Calculated properties

[r²SCAN] Zn2SnO4 (P4122) doped with 3.1×10^21 cm^-3 H on O sites (6.25% substitution), ordered neutral dopants, site coordinated by 3 Zn + 1 Sn, undoped-host r2SCAN lattice, point symmetry 1, no SOC (remark: not checked against measurements): calculated band gap of the undoped host = 2.006 eV
[HSE06 on r2SCAN geometries] a-InZnO (In:Zn = 1:1), In atom (bonded to 5 O; 3.61 Å from the defect) at interstitial H (charge -1; as H on metal; nearest metals Zn at 1.6 Å, Zn at 1.6 Å, In at 2.9 Å, In at 2.9 Å and In at 3.2 Å) (remark: such values missed their lab check, which had only other elements; a learned potential made the glass; usually not the lowest form at this charge; includes a lasting rearrangement of the glass): quadrupole coupling C_Q of ¹¹⁵In = 204 MHz
[B3LYP-D4/C-PCM] TS2 (aqueous Ge–O cleavage by OH⁻, Ge(OH)3-OGe(OH)3 cluster model of GeO2), 6 further explicit waters, etchant at 1 mol/L, associative path; at this point: Ge-O breaks: Ge-O distance (bond to the leaving group) = 2.601 Å, magnitude of the imaginary frequency = 79 cm-1
[B2GP-PLYP-D3(BJ)//ωB97X-D3(BJ)] gas-phase ion-pair formation e⁻ + Zr(SiMe3)(OMe)3 → Zr(OMe)3⁺ + SiMe3⁻ + e⁻ (remark: not checked against measurements): thermochemical threshold energy at 0 K = 7.65 eV
[ωB97M-V/SMD//B3LYP-D4] first transition state for H3PO4-assisted hydrolysis of the Si–N bond in Si(NH2)3-NHBH2 (SiBN cluster model) in aqueous solution, 3 further explicit waters, etchant at 1 mol/L, associative path; at this point: Si-O forms: Si-N Wiberg bond order (bond to the leaving group) = 0.73, intrinsic atomic orbital charge on the central Si = 1.80 e, intrinsic atomic orbital charge on the leaving N = -0.97 e, Si-O Wiberg bond order (forming bond) = 0.03
[r2SCAN+rVV10] adsorbate-free (100) surface of Si0.5Ge0.5 with p(2×2)-ordered tilted dimers, N atom (bonded to 3 Si, and to Si of the surface) of intact adsorbed trisilylamine, adsorbed at a surface density of 0.82 × 10¹⁴ per cm² (remark: one random arrangement of the alloy; at best metastable, as a reacted form is lower): shortest bond length N-Si = 1.82 Å, longest bond length N-Si = 1.84 Å, bond length N-Si (to the surface) = 1.97 Å, height above the adsorbate-free surface's top heavy atom = 1.3 Å
[PBEsol ΔSCF on HSE06 geometries] ZrO2 on Al2O3 (both amorphous), O atom (bonded to 3 Zr at 1.99 to 2.64 Å; 1.6 Å from the defect's centre; 3.4 Å into the amorphous ZrO2 from the interface) at an O vacancy (charge +2; 4.2 Å into the amorphous ZrO2 from the interface) in a stack (remark: atoms' shifts narrowly missed their lab check; one small model of the interface; includes a wider rearrangement of the stack; atoms move off their sites): core-level O 1s binding-energy shift (relative to the mean line inside the amorphous ZrO2 without the defect) = -0.09 eV, initial-state part of the O 1s shift (relative to the mean line inside the amorphous ZrO2 without the defect) = 0.04 eV, final-state (screening) part of the O 1s shift (relative to the mean line inside the amorphous ZrO2 without the defect) = -0.13 eV
[TASK on r2SCAN+rVV10 geometries] a shorted capacitor of wurtzite Al0.67Sc0.33N (0001) on W(110) and under Al(111), 8 cation planes thick, ordered alloy with zigzag chains of the rarer cation, bcc W and fcc Al strained to fit the film, abrupt single-domain model (remark: not checked against measurements; an electrode reconstructed): difference between the polarities in the two interfaces' mean electron barrier (polarized up minus down) = -0.21 eV
[HSE06 on r2SCAN geometries] amorphous In-Ga-Zn-O (In:Ga:Zn = 1:3:6), O atom (bonded to 1 In and 2 Zn; to 1 In and 3 Zn without the defect; 3.42 Å from the defect) at an O vacancy with one H 2.4 Å away (charge -1; as H on metal; the missing O was bonded to 2 In, 1 Ga and 1 Zn; the metals nearest to the vacant site are In at 1.7 Å, Ga at 1.9 Å, Zn at 2.3 Å, In at 2.6 Å and Zn at 3.4 Å) (remark: such values missed their lab check; a learned potential made the glass; it may ionize in a larger cell; metals trap two of the electrons, and in HSE06 such forms are almost never as stable as charge +1): quadrupole coupling C_Q of ¹⁷O = 4.95 MHz
[r²SCAN] extra Mg atom in borophosphosilicate glass at a 3:2:14 ratio of B to P to Si, q = 0 e, averaged over the simulation cells (remark: the glass is a bond-switching model): Bader charge of Mg (at the transition state of migration) = 1.78 e, net spin moment (at the transition state of migration) = 0.0 μB, distance from Mg to its nearest atom (at the transition state of migration) = 1.92 Å, strain energy of the glass (at the transition state of migration) = 9.13 eV
[DD-r2SCAN] 4H-SiC [P63mc], Al on Si's site next to a vacancy of Si, on the hexagonal site of Si and the quasi-cubic site of Si, net spin 2 μB at charge -1 and 3 μB at charge -2 (remark: the same atoms are lower as another defect; the spin is unsure; may be a broken-symmetry spin state; the pair isn't bound at some charges): transition level above valence band (-1/-2) = 1.89 eV, transition level below conduction band (-1/-2) = 1.61 eV
[harmonic transition-state theory on optB88-vdW//rev-vdW-DF2] breakup of surface-bound Ir(CH2CHCH2)(CO)3 into adsorbed Ir(CH2CHCH2)(CO)2 and CO fragments on the (111) face of iridium already carrying 3.1 CH2CHCH2 per square nanometer, periodic surface cell of 1.61 square nanometres (remark: the same calculation in rev-vdW-DF2 missed its lab check on clean surfaces' barriers; may be too fast, as any rise to the separated fragments isn't counted): log10 of the reaction probability per collision from the gas (300 °C, if the layer doesn't block it) = 0.0
[r2SCAN+rVV10] a shorted capacitor of tetragonal (P4mm) PbZr0.5Ti0.5O3 (001) between Pd(001) electrodes, 17 cation planes thick, ending in (Zr,Ti)O2, ordered alloy, fcc Pd strained to fit the film, abrupt single-domain model, at the interface that the polarization points toward (remark: not checked against measurements): areal density of contacts from the film's Ti to the electrode's Pd = 12.6 per nm², shortest length of contacts from the film's Ti to the electrode's Pd = 2.84 Å, mean length of contacts from the film's Ti to the electrode's Pd = 2.84 Å
[LAK on r2SCAN geometries] amorphous In-Ga-Zn-O (In:Ga:Zn = 5:1:6), O atom (of a hydroxyl; neighbours Zn at 2.02 Å (which has 4 O), Zn at 2.04 Å (5 O), In at 2.42 Å (5 O); H at 0.981 Å; 0.98 Å from the defect) at interstitial H (charge -1; as a hydroxyl; nearest metals Zn at 2.3 Å, Zn at 2.6 Å, In at 2.7 Å, In at 2.9 Å and In at 2.9 Å) (remark: such values missed their lab check; a learned potential made the glass; it may ionize in a larger cell; metals trap two of the electrons, and in HSE06 such forms are almost never as stable as charge +1; includes a lasting rearrangement of the glass): quadrupole coupling C_Q of ¹⁷O = -5.85 MHz, field-gradient asymmetry η = 0.33
[rev-vdW-DF2//r2SCAN+rVV10] α-cristobalite SiO2(101) with 4.9 single silanols per nm², reaction B-O-H* + AlMe3 → B-O-AlMe2* + CH4 (next cycle's ligand exchange; following O-H* + BCl3 → O-BCl2* + HCl and then O-BCl2* + H2O → O-BCl(OH)* + HCl and then O-BCl(OH)* + H2O → O-B(OH)2* + HCl; the grafted B is bonded to one O of the surface), 1.63 nm² cell (remark: r2SCAN+rVV10 missed its lab check on barriers): activation barrier (from the adsorbed state) = 0.50 eV, transition-state energy (relative to the separated reactants) = -0.46 eV
[rev-vdW-DF2] otherwise clean Si(001)-2×1, with its top layer of Ge, band of the Si-H stretch of SiH bonded to two Ge and Si (one mode per cell) at the reacting site after the step SiH2* → SiH* + H* (bridging neighbouring atoms of two dimers in one row (Ge and Ge)), 2.4 nm² cell (remark: the product may have lower forms): harmonic wavenumber = 1968 cm-1